| crystal | symmetry | functional | result |
|---|---|---|---|
| Zr2Zn | Cmcm, No. 63 | DFT (r2SCAN) | unscreened Drude plasma frequency ħω_p 3.35 eV; minimum unscreened plasma energy over polarizations 2.88 eV; energy of the lowest-lying plasmon 15.12 eV; LSPR quality factor −ε′/ε″ (λ = 633 nm) 0.15; solar absorptance at zero transmittance 39 %; luminous transmittance T_lum for a 10 nm thin film 23 % |
| C22H36F8I2N2O2 | P-1, No. 2 | r2SCAN+rVV10 | electron effective mass at 7° from the a axis 24 mₑ |
| RbCaPuCl6 | P-31c, No. 163 | r2SCAN+rVV10 shifted to the HSE06 gap | direct absorption onset at α = 1 μm⁻¹ 6.08 eV; calculated absorption threshold measured from the band-gap energy 2.39 eV; direct absorption onset at α = 10 μm⁻¹ 6.36 eV; α_dir(589 nm) 0.00 per μm; ideal PCE at 0.5 μm absorber thickness (direct transitions only) 0.0 % |
| RaCuS3 | P21 | r2SCAN+rVV10 | average QTAIM atomic volume of Ra 30.3 Å³; average QTAIM atomic volume of Cu 13.9 Å³; average QTAIM atomic volume of S 27.5 Å³ |